Computed values

Q: What does r2SCAN give for K substituting for Ta in Ta2Si (I4/mcm) (1 in 16)?
A: The substitution energy E$_{sub}$ is 6.04 eV.

Task: estimate the r2SCAN result for a neutral Zn-on-La antisite (14-fold site) in Mg3La4Zn (P4/mmm) (32-atom cell, from the pure elements).
Answer: energy of formation 0.88 eV

Q: What does MS-PBEl give for a tetragonal CrRh$_{2}$(110) slab (I4/mmm, tetragonal) (9.4-Å-thick slab) (remark: doubtful: it includes the strain energy of another functional's geometry)?
A: The surface formation energy is 2.71 J/m².

Q: What does PBEsol give for Zr substituting for Sc (site 3 of 3) in Sc5Pt4Sn (P4/mmm) (1 in 20)?
A: The substitution energy E$_{sub}$ is 0.50 eV.

Q: What does LDA give for a tetragonal Al$_{4}$Mo(100) slab (I4/m, tetragonal) (16.4-Å-thick slab)?
A: The N(E) within ~0.2 eV of E$_{F}$ is 0.576 states/eV per atom.

Q: What does PBEsol give for a film with its surfaces parallel to the (010) planes of FeO$_{6}$Sr$_{2}$Ta (~11 Å thick, outermost O replaced by S) (remark: doubtful)?
A: The magnetization M is 0.40 μ_B/atom.

Task: estimate the HSE06 result for a neutral Bi-on-Co antisite in tetragonal BiCoLa$_{2}$Zn (P4/mmm, tetragonal) (30-atom host supercell, chemical potentials taken from the elemental phases) (remark: doubtful: it includes the strain energy of another functional's geometry).
Answer: energy of formation 2.55 eV

Task: estimate the HISS result for a Sc substitutional on Te in a sheet of As$_{2}$SeTe$_{2}$ (1 of 24 replaced) (remark: doubtful).
Answer: EA 5.04 eV

Q: What does HSE06+D3(BJ) give for an I substitutional on Se (next to 3 Ti) in trigonal S$_{2}$Se$_{4}$Sn$_{2}$Ti (P-3m1, trigonal) (1 of 16 replaced) (remark: doubtful)?
A: The net μ$_{spin}$ per cell is 0.500 Bohr magnetons and the maximum atom-resolved spin moment is 0.160 Bohr magnetons.

Q: What does PBEsol give for orthorhombic Ni$_{3}$Rh (Pmmn, orthorhombic) (remark: without LO-TO splitting)?
A: The maximum zone-center phonon frequency (no LO-TO splitting) is 284 cm^-1.

Q: What does LDA give for Te substituting for In in rock-salt InP (Fm-3m) (1 in 27) (remark: doubtful: it includes the strain energy of another functional's geometry)?
A: The substitution energy E$_{sub}$ is 0.51 eV.

Q: What does mBEEF give for the (100) surface of HfCoSi (I4/mmm) (7.4 Å film)?
A: The E$_{vac}$ − E$_{F}$ is 4.27 eV.